First-principles data

PBEsol gives substitutional tin on the bismuth site (SnBi) in K$_{4}$Na$_{2}$AsBi (P$\bar{6}$m2) (1 out of 4) a substitution energy of 1.30 eV.
HSE06 predicts that substitutional aluminum on the zinc site (AlZn) (site 2 of 2) in MgBe$_{2}$Zn$_{2}$S$_{5}$ (R3m) (1 out of 6) (remark: doubtful: it includes the strain energy of another functional's geometry) has a substitution energy of 1.52 eV.
PBEsol gives the (11-20) surface of PdAuBi6 (R-3) (3.5 Å film) a calculated E$_{g}$ of 0.00 eV.
PBEsol gives a (100) slab of CaZrV$_{2}$O$_{8}$ (I$\bar{4}$m2) (slab thickness = 3.5 Å) an EA of 4.34 eV.
PET-MAD-S 1.6 (machine-learned potential) gives substitutional hafnium on the zirconium site (HfZr) in Zr$_{2}$AuB$_{2}$ (Cmmm) (1 out of 12) a substitution energy of 0.06 eV.
optB88-vdW predicts that a neutral vacant scandium site (VSc) (site 3 of 3) in YSc$_{3}$Al$_{4}$N$_{8}$ (Cm) (64-atom host supercell, chemical potentials taken from the elemental phases) (remark: doubtful: it includes the strain energy of another functional's geometry) has a formation energy E$_{f}$ of 8.49 eV.
PBEsol predicts that the neutral lanthanum self-interstitial ($\mathrm{La_{i}}$) in La$_{2}$Pd$_{6}$BSn (C2/m) (periodic cell with 30 atoms) has a N(E) within ~0.4 eV of E$_{F}$ of 0.429 states/eV per atom.
OFR2 predicts that WHfTiS6 (P312) (remark: doubtful) has an energy relative to the composition-weighted average of WTi$_{2}$S$_{6}$ and WHf$_{2}$S$_{6}$ in their P$\bar{3}$1m forms of -3.847 meV per atom.
r²SCAN gives a (110) slab of SnGe$_{4}$ (I4$_{1}$/a) (d$_{slab}$ = 9.8 Å, hydrogen termination) an E$_{vac}$ − E$_{VBM}$ of 4.78 eV.
PBEsol+D3 predicts that BaSrAg2Sb2 (P-3m1) has a calculated ε(lowest unoccupied) − ε(highest occupied) of 0.044 eV.
mBEEF predicts that substitutional tantalum on the titanium site (TaTi) in Ti$_{2}$SiAs$_{3}$ (P$\bar{4}$m2) (1 out of 8) has a N(E) within ~0.4 eV of E$_{F}$ of 0.319 states/eV per atom.
MS-B86bl gives a two-dimensional structure of ScBi$_{4}$SbTe$_{9}$ (Cm) (2-layer) (remark: doubtful) an E$_{vac}$ − E$_{VBM}$ of 5.26 eV.